| crystal | case | method | remark | result |
|---|---|---|---|---|
| aqueous C10H12N2O8⁴⁻ | singlet; ligand, in any protonation state: ethylenediaminetetraacetate | B3LYP-D4/C-PCM with no outer waters | - | ZPVE 605.6 kJ mol⁻¹ |
| methylated amorphous SiO₂ as a model for SiOCH, with 2.8 Si–CH₃ nm⁻² and 1.4 OH nm⁻² | (benzene)(1,3-cyclohexadiene)ruthenium adsorbed on a full inhibitor layer of bis(dimethylamino)dimethylsilane (bound by SiMe2(NMe2)2 + H* → SiC4H12N* + C2H7N; 0.7 per nm²), 1.45 nm² cell | ωB97M-V//r²SCAN+rVV10 | not checked against measurements; one patch of a glass that a learned potential made; the slab may have a lower form | non-dissociative adsorption energy (negative if bound) -0.77 eV |
| electron-attachment-induced fragmentation of vapor-phase HfOI₂ into HfI₂⁻ and neutral O | - | PBE0-D3(BJ)//ωB97X-D3(BJ) | not checked against measurements | thermochemical reaction threshold ΔE(0 K) 5.94 eV |
| clean Cu(111) compared with amorphous SiO₂ with an OH density of 4.1 nm⁻² | initial uptake of Hf(NO3)4 after the inhibitor (dimethylamino)trimethylsilane (100 Pa; a full layer wherever it stays), precursor at 10 Pa | transition-state theory on rev-vdW-DF2//r²SCAN+rVV10 (no better than guessing on published processes) | this method missed its lab check on sticking probabilities; first steps on ideal surfaces, not a film's selectivity; one patch of a glass that a learned potential made; the slab has a lower form; this approach missed its lab check on selectivity; uptake on Cu(111) may be too high; uptake on SiO2 may be too high | log10 of the uptake rate ratio of Cu(111) to SiO₂ at 150 °C 25.8; log10 of the uptake rate ratio of Cu(111) to SiO₂ at 250 °C 22.0 |